Calculated properties

Neutral V_Si in yttrium iridium silicide YIr₂Si₂ in #139 (Si-rich regime) was studied in DFT-r2SCAN, where its formation energy before relaxation equals 3.61 eV and its change in total magnetic moment equals 0.0 μB.
Within r²SCAN+rVV10 with HSE06 band edges, O vacancy in C22H24N4O4Zn in P-1 (site 2i at 0.12 0.82 0.14) (remark: further charges may be stable) is found to have a ZPL of the conduction-band-to-defect transition (initial charge state +2) of 2.19 eV, a relaxation energy for electron capture in charge state +2 of 0.15 eV, an E_em (radiative e⁻ capture, initial charge +2) of 2.03 eV and a spectral width of the emission at T = 300 K (e⁻ capture, initial q = +2) of 0.21 eV.
The (111) surface of Mg2VN3 in C2/c (ending in N over Mg2VN2, from the bulk band edges) was studied in DFT-HSE06, where its valence band maximum below the vacuum level equals 4.17 eV.
Within r²SCAN+rVV10, a (0001)-oriented AlSiSe₃ surface in #162 (terminated by 3 Se, with Si beneath, from the bulk band edges) is found to have a CBM depth below vacuum of 3.93 eV.